DFT results

Calculations on substitutional lithium on the calcium site in okayamalite (B<sub>2</sub>Ca<sub>2</sub>O<sub>7</sub>Si) with r2SCAN with HSE06 band edges (remark: further charges may be stable) yield a unpaired electrons (charge 0) of 1 and a unpaired electrons (charge -1) of 0.00.